Computed values

N-segregated Rh(111)/TiN(001) coincidence interface (most stable site, one solute atom per 1.00 nm², matched at 16:11 surface cells, rotated by 4.3°, TiN strained by 2.4% and -0.8%) was studied in r2SCAN (remark: an idealized interface, with no sites tried inside the TiN), where its d$_{min}$(N-Rh) at the N solute equals 1.87 Å, its d$_{min}$(N-Ti) at the N solute equals 1.95 Å, its nearest N neighbour distance from the N solute equals 2.31 Å, its Q$_{Bader}$(N solute) equals -1.01 e and its nitrogen solute atomic volume from Voronoi analysis equals 8.7 Å^3. the O_N–V_Al complex at the 180° domain wall parallel to (11-20) in wz-AlN (the armchair inversion boundary, charge -2, defect at (0.333, 0.667, 0) and (0.333, 0.667, -0.5) of the non-polar parent's cell, one defect per 107 Å² of wall) was studied in r²SCAN on r²SCAN+rVV10 geometries (remark: not checked against measurements; the defect partly reverses its neighbours; uncorrected for its images' field, which can attract the wall), where its trapping energy of the defect at the domain wall, positive if attractive equals 0.249 eV and its absolute difference in defect energy between the two domains equals 0.841 eV. the reaction SiF3I* → SiF3* + I* on Ni-terminated δ-Ni2Si(100) (axes b < a < c) was studied in RPBE//rev-vdW-DF2 (remark: DFT didn't follow the whole path), where its E$_{TS}$ − E$_{IS}$, with the adsorbed reactant as initial state equals 0.43 eV and its transition-state energy referenced to the vapour-phase reactant equals 0.34 eV. the gas-phase reaction cyclo[C(CH2CH3)CH2CH2CH2CH] → cyclo[C(CH2CH3)CH2CH2CHCH] + H was studied in a collision-limit estimate on r²SCAN-D4//PBE0-D3(BJ) with Lindemann falloff (remark: not checked against measurements), where its log10(k$_{max}$ / s⁻¹) at 300 °C in 100 Pa N$_2$, with k$_{max}$ an upper bound on the rate constant equals -12.6.